Computed values

compound  symmetry  case  theory  result
orthorhombic SrAl2PbO6  Imm2  at a pressure of 3 GPa  GLLB-SC  calculated band gap 1.20 eV
rhombohedral ZrNb5N6  R32  -  PET-MAD-S 1.6 (machine-learned potential)  formation energy -1.44 eV per atom